Crystal  System  Theory  Remark  Net s spin on the atom (in its PAW sphere) [electrons]  Net p spin on the atom (in its PAW sphere) [electrons]  Net d spin on the atom (in its PAW sphere) [electrons]
amorphous phase of InGaZnO₄ (270 K/ps quench)  In atom (neighbours O at 2.04, 2.09 and 2.30 Å; nearest metal Zn at 3.12 Å; 2.88 Å from the defect) with the most spin in its sphere at an O vacancy holding one H (charge 0; as H on metal; the missing O was bonded to 1 In, 1 Ga and 2 Zn; nearest metals Ga at 1.9 Å, Zn at 2.4 Å, Zn at 2.5 Å, In at 2.9 Å and Ga at 3.4 Å)  HSE06 on r²SCAN geometries  a learned potential made the glass; this form is never the stable one in HSE06  0.227  0.108  -0.003